DFT results

Within DFT-r2SCAN, Cu2InAlSe4 (I-4, No. 82) is found to have a modulus of rigidity of 27 GPa and a modulus of elasticity in tension of 71 GPa.
Within DFT-PBEsol, IrZn4 (I4/m, No. 87) is found to have a modulus of rigidity of 53 GPa and a modulus of elasticity in tension of 142 GPa.
Within r2SCAN+rVV10, NdBiO2Cl2 (P4mm, No. 99) is found to have a modulus of rigidity of 41 GPa and a modulus of elasticity in tension of 104 GPa.
Within r2SCAN+rVV10, Sc5Ge2Te2 (Cmce) is found to have a modulus of rigidity of 47 GPa and a modulus of elasticity in tension of 116 GPa.
V2WO8 (Cm, No. 8) was studied in DFT-r2SCAN, where its modulus of rigidity equals 49 GPa and its modulus of elasticity in tension equals 126 GPa.
Within r2SCAN+U, Ni6GeO8 (Fm-3m, No. 225) is found to have a modulus of rigidity of 101 GPa and a modulus of elasticity in tension of 257 GPa.
Within DFT-r2SCAN, Y4IrGa12 (Im-3m) is found to have a modulus of rigidity of 60 GPa and a modulus of elasticity in tension of 148 GPa.
Within r2SCAN+rVV10, Ge3VS8F48 (P-1, No. 2) is found to have a modulus of rigidity of 6 GPa and a modulus of elasticity in tension of 16 GPa.